Calculated properties

## zinc-blende AlAs in F-43m, interstitial Ni
DD-RSH-CAM results
distance from the Ni atom to its nearest neighbour, Al (charge +2): 2.62 Å
distance from the Ni atom to its nearest neighbour, As (charge +1): 2.48 Å